Crystal & Space group & Functional & Remark & net magnetization [Bohr magnetons per atom] \\
\hline
LaNdWO₆ & I4₁cd & r²SCAN & 4f moments left out & 0.00 \\
ZrNb2C2 & R-3m & r²SCAN & - & 0.00 \\
In$_{15}$SnSi$_{7}$O$_{36}$(PO$_{4}$) & Pm & r²SCANh & - & 0.00 \\
YMnTi$_{2}$O$_{6}$ & P4$_{2}$/nmc & r²SCAN & the magnetic order is undecided & 0.10 \\
Y$_{4}$Mg$_{3}$Si$_{2}$ & P2/m & r²SCAN & - & 0.00 \\
AgTa$_{3}$O$_{8}$ & Ibam & r²SCAN & - & 0.00 \\
Ag$_{2}$MgTe$_{2}$ & P$\bar{3}$m1 & r²SCAN+rVV10 & - & 0.00 \\
Li2FeO2 & P42/nmc & r²SCAN+U & - & 0.00 \\